{"compound": "SrRh₂InGe", "space_group": "P4/nmm", "method": "DFT-r2SCAN", "Sr 4d PDOS at EF (states/eV/Sr atom)": 0.25, "Rh 4d PDOS at EF (states/eV/Rh atom)": 0.39, "In 5s PDOS at EF (states/eV/In atom)": 0.073, "In 5p PDOS at EF (states/eV/In atom)": 0.41, "Ge 4s PDOS at EF (states/eV/Ge atom)": 0.045, "Ge 4p PDOS at EF (states/eV/Ge atom)": 0.26}
{"compound": "Sr3Pd3In8", "space_group": "C2/m", "method": "DFT-r2SCAN", "Sr 4d PDOS at EF (states/eV/Sr atom)": 0.39, "Pd 4d PDOS at EF (states/eV/Pd atom)": 0.19, "In 5s PDOS at EF (states/eV/In atom)": 0.055, "In 5p PDOS at EF (states/eV/In atom)": 0.38}